First-principles data

1. Tb16B4Br23(001) surface (C2/m, No. 12), terminated by Br (out of 3 Br) over 2 Br (out of 3 Br) and 2 Tb: r²SCAN+rVV10 surface relaxation Δz of the outer Br atoms (relative to the slab center, outward positive) -0.01 Å
2. La3Te4 (I-43d), (100) surface, ending in 2 Te over 2 La: r²SCAN+rVV10 vacuum work function 3.40 eV
3. tetragonal PbTiO3 (P4mm, No. 99), antisite Ti on the Pb sublattice: DD-RSH-CAM (remark: further charges may be stable) ZPL of the conduction-band-to-defect transition (initial charge state +2) 2.38 eV, relaxation energy for electron capture in charge state +2 1.02 eV, average phonon energy for electron capture in charge state +2 84 meV, lower bound on the Huang–Rhys factor S for electron capture in charge state +2 12.2, classical activation energy for non-radiative electron capture by a centre of charge +2 0.45 eV, emission peak energy for radiative electron capture in charge state +2 1.36 eV
4. CaIn2O4 (Fd-3m), (100) surface, ending in half a plane of Ca over 2 O, from the bulk band edges: HSE06 VBM depth below vacuum 6.51 eV